Compound  Symmetry  Method  mh* (4° from c) [m_e]  Hole eff. mass (b direction) [m_e]  Hole effective mass at 4° from the a* axis [m_e]
Ba2AmTaO6  C2/m  r²SCAN  2.7  3.0  10